Simulation summary

formula & symmetry & case & functional & remark & result \\
\hline
CdLiRbSe₂ & I4̄m2 & - & GGA-PBEsol & - & unit cell dimension a 4.296 angstrom; length of lattice vector c 14.18 angstrom; theoretical density 4.602 g cm⁻³; mean distance to the closest neighbouring atom 2.848 angstrom; mean nearest-neighbour (NN) distance of cadmium for a coordination number of 4 2.652 angstrom \\
CuTa₅ & C2/m & - & r²SCAN & - & unit cell dimension a 10.25 angstrom; length of lattice vector b 3.401 angstrom; length of lattice vector c 6.190 angstrom; theoretical density 15.67 g cm⁻³; mean distance to the closest neighbouring atom 2.782 angstrom; β (conventional cell) 108.0 deg \\
ordered SrPd₂In₁.₅Ga₀.₅ & P4̄m2 & Ca atom occupying a Sr lattice site (CaSr), 1 of 8 replaced & r²SCAN & - & unit cell dimension a 4.732 angstrom; length of lattice vector c 10.09 angstrom; average of the 18 shortest interatomic distances from the doping site 3.537 angstrom; change in average atomic volume -0.539 % \\
ordered Mg₀.₅Hg₀.₅Se & P2₁/m & Li atom occupying a Hg lattice site (LiHg), Li doping level: 12.5% & r²SCAN & - & unit cell dimension a 3.962 angstrom; length of lattice vector b 6.895 angstrom; length of lattice vector c 7.173 angstrom; average of the 3 shortest interatomic distances from the doping site 2.463 angstrom; change in average atomic volume -0.968 % \\
Ga₆NP₃As₂ & Pm & Zn atom occupying a Ga lattice site (ZnGa) (site 5 of 6), 1 of 12 replaced & r²SCAN & - & unit cell dimension a 6.609 angstrom; length of lattice vector b 3.757 angstrom; length of lattice vector c 9.347 angstrom; average of the 4 shortest interatomic distances from the doping site 2.348 angstrom; change in average atomic volume -0.159 % \\
Sr4Ti4O11 & Pmm2 & - & r²SCAN & - & unit cell dimension a 5.542 angstrom; length of lattice vector b 7.805 angstrom; length of lattice vector c 5.545 angstrom \\
AgCuZnGeTe4 & I-4 & Cd substituting for Ag, 12.5% Cd & r²SCAN & - & unit cell dimension a 6.150 angstrom; length of lattice vector c 12.29 angstrom; average of the 4 shortest interatomic distances from the doping site 2.811 angstrom; change in average atomic volume 0.702 % \\
Sc₈SiAs₃Te₄ & R3̄m & - & r²SCAN & - & unit cell dimension a 7.972 angstrom; length of lattice vector c 20.03 angstrom \\
Co₆MgP₄ & P6̄m2 & Te atom occupying a P lattice site (TeP) (9-fold site), 1 of 12 replaced & r²SCAN & - & unit cell dimension a 6.591 angstrom; length of lattice vector c 3.366 angstrom; average of the 9 shortest interatomic distances from the doping site 2.418 angstrom; change in average atomic volume 3.633 % \\
ordered Ga₀.₆₂₅Al₀.₃₇₅P₀.₂₅As₀.₇₅ & Pm & - & r²SCAN & - & unit cell dimension a 6.882 angstrom; length of lattice vector b 3.976 angstrom; length of lattice vector c 13.17 angstrom \\
ordered In₀.₅Al₀.₅P₀.₂₅Sb₀.₇₅ & P1 & - & r²SCAN & - & unit cell dimension a 4.384 angstrom; length of lattice vector b 7.565 angstrom; length of lattice vector c 7.596 angstrom \\
SnHgEuS₄ & Ama2 & - & GGA-PBEsol & - & unit cell dimension a 10.17 angstrom; length of lattice vector b 10.14 angstrom; length of lattice vector c 6.562 angstrom \\
BaSbGaS₄ & P2₁/m & Cd atom occupying a Ga lattice site (CdGa), 1 of 4 replaced & GGA-PBEsol & - & unit cell dimension a 6.822 angstrom; length of lattice vector b 6.588 angstrom; length of lattice vector c 8.432 angstrom; average of the 4 shortest interatomic distances from the doping site 2.489 angstrom; change in average atomic volume 0.610 % \\
AgNa₂Cl₃ & Fmmm & - & GGA-PBEsol & - & unit cell dimension a 5.537 angstrom; length of lattice vector b 5.538 angstrom; length of lattice vector c 16.59 angstrom; theoretical density 3.397 g cm⁻³; mean distance to the closest neighbouring atom 2.732 angstrom; mean nearest-neighbour (NN) distance of silver for a coordination number of 6 2.757 angstrom \\
ordered ZnZr₀.₅Ti₁.₅O₅ & Cm & - & HSE & - & unit cell dimension a 9.883 angstrom; length of lattice vector b 3.771 angstrom; length of lattice vector c 10.24 angstrom; theoretical density 4.576 g cm⁻³; mean distance to the closest neighbouring atom 1.906 angstrom; β (conventional cell) 91.16 deg \\
Tl₂Pd₃S₂ & R3̄m & Sn atom occupying a Tl lattice site (SnTl) (8-fold site), 1 of 8 replaced & r²SCAN & - & unit cell dimension a 5.883 angstrom; length of lattice vector c 14.05 angstrom; average of the 8 shortest interatomic distances from the doping site 2.922 angstrom; change in average atomic volume -0.855 % \\
In₂ZnCu₂S₅ & P1 & - & r²SCAN & - & unit cell dimension a 3.911 angstrom; length of lattice vector b 5.475 angstrom; length of lattice vector c 10.32 angstrom \\
CrMn₄O₈ & C2/m & - & r²SCAN & not the ground state & unit cell dimension a 10.26 angstrom; length of lattice vector b 5.732 angstrom; length of lattice vector c 6.040 angstrom \\
layered NbLiO₂ & - & Cu atom occupying a Nb lattice site (CuNb), 1 of 8 replaced & r²SCAN & - & unit cell dimension a 2.906 angstrom; length of lattice vector c 10.35 angstrom; average of the 6 shortest interatomic distances from the doping site 2.180 angstrom; change in average atomic volume -0.297 % \\
Ti3PtC2 & P63/mmc & - & r²SCAN & - & unit cell dimension a 3.037 angstrom; length of lattice vector c 18.23 angstrom \\
VMn3Te8 & R-3m & - & r²SCAN+rVV10 & - & unit cell dimension a 7.641 angstrom; length of lattice vector c 19.13 angstrom; theoretical density 6.367 g cm⁻³; mean distance to the closest neighbouring atom 2.704 angstrom; mean spacing of neighbouring layers 6.378 angstrom \\
RhKSe₂ & R3m & Mn atom occupying a Rh lattice site (MnRh), Mn doping level: 14.3% & r²SCAN & - & unit cell dimension a 3.839 angstrom; length of lattice vector c 21.82 angstrom; average of the 6 shortest interatomic distances from the doping site 2.620 angstrom; change in average atomic volume 0.902 % \\
HfBe₂ & P6/mmm & Sc atom occupying a Hf lattice site (ScHf), 1 of 12 replaced & r²SCAN & - & unit cell dimension a 3.789 angstrom; length of lattice vector c 3.167 angstrom; average of the 12 shortest interatomic distances from the doping site 2.732 angstrom; change in average atomic volume 0.471 % \\
AuKH₃ & I4/mmm & Cu atom occupying an Au lattice site (CuAu) (4-fold site), 1 of 8 replaced & GGA-PBEsol & - & unit cell dimension a 5.620 angstrom; length of lattice vector c 8.278 angstrom; average of the 4 shortest interatomic distances from the doping site 1.558 angstrom; change in average atomic volume -1.736 % \\